CdZn₅Se₄Te₂ [P31m] (+1.6% biaxial strain in the (0001) plane) was studied in r2SCAN, where its electron band mass equals 0.12 mₑ.

Within rVV10, C₂H₁₂Ga₂N₂ [P2₁/c] (at 4 GPa) is found to have an electron band mass of 1.43 mₑ.